First-principles data

* monoclinic CaFe3Al9 (C2/m, no. 12), compare: mixture: LDA against the same mixture relaxed again LDA decomposition energy (compound minus competing-phase mixture) 25 meV atom⁻¹
* BaBi2 (P21/m), compare: mixture: LDA against the same mixture relaxed again LDA decomposition energy (compound minus competing-phase mixture) -12 meV atom⁻¹